DFT results

Formula	Space group	Functional	Compression modulus [GPa]
La3Y3Au4Zn2	I4/mmm	MACE-MPA-0 (machine-learned potential)	64
hexagonal ZnAgTi	#187	HSE06 hybrid DFT	110
tetragonal Zn2ZrSc	#123	HSE06 hybrid DFT	93
W4MoC4	I4/m	PET-MAD-S 1.6 (machine-learned potential)	351
cubic Hf3TaC4	#221	MACE-MPA-0 (machine-learned potential)	309
cubic Mg3VSe4	#215	PET-OMat-S (machine-learned potential)	19
YAl3	R-3m	DFT (PBEsol)	82
trigonal SrGe2Se3	#164	DFT (PBEsol)	58
hexagonal CuNb2C	#194	DFT (PBEsol)	192
trigonal SrMg2SbBi	#156	PET-OMAD-S (machine-learned potential)	36
orthorhombic K2RbF3	#71	DFT (PBEsol)	25
tetragonal Ga2CuPt	#119	DFT (PBEsol)	157